Computed values

crystal, system, theory, H-O Mayer bond order (longer reacting bond in the second reactant)
the gas-phase reaction Hf(CH3O)(MeCp)2(CH3) + HOSiH2OSiH2OH → Hf(OSiH2OSiH2OH)(CH3O)(MeCp)2 + CH4, second reactant: a molecular model of a pair of neighbouring silanols; surface modeled: silica, ωB97X-D3(BJ), 0.93